Calculated properties

1. Nb<sub>2</sub>CdBa<sub>3</sub>O<sub>9</sub> (P-3m1): r2SCAN shifted to the HSE06 gap long-wavelength refractive index 2.10, electronic dielectric constant 4.41, refractive index at 589 nm 2.15, optical anisotropy Δn in the long-wavelength limit 0.021, birefringence at 589 nm 0.023, Abbe number 30
2. Sn<sub>4</sub>ZnBa (Cmcm): r2SCAN imaginary part of the dielectric constant due to interband transitions at 3 eV 17, imaginary part of the dielectric constant due to interband transitions at 5 eV 4.6
3. Re<sub>2</sub>U (Cmcm): r2SCAN electronic density of states at the Fermi level N(E<sub>F</sub>) 1.18 per eV per atom
4. VLi<sub>2</sub>O<sub>2</sub>F (C2/m): HSE06 highest V on-site moment magnitude within atom-centered spheres 1.49 μ_B
5. SrSc2Ni3 (P4/mmm): r2SCAN avg. Bader charge (Sr) 1.15 e, avg. Bader charge (Sc) 1.47 e, avg. Bader charge (Ni) -1.36 e
6. C<sub>19</sub>H<sub>19</sub>NS (P2<sub>1</sub>): HSE06 calculated band gap E<sub>g</sub> 3.95 eV
7. GaZn<sub>3</sub>GdBaO<sub>7</sub> (P6<sub>3</sub>mc): r2SCAN EFG tensor eigenvalue V<sub>zz</sub> for Ga 2.12 ×10²¹ V/m², asymmetry parameter η of the Ga EFG tensor 0.00, absolute value of the nuclear quadrupole coupling constant of gallium 8.78 MHz, max. NQR freq. (Ga) 4.39 MHz
8. La3RuAg2 (P2/m): r2SCAN calculated band gap E<sub>g</sub> 0.00 eV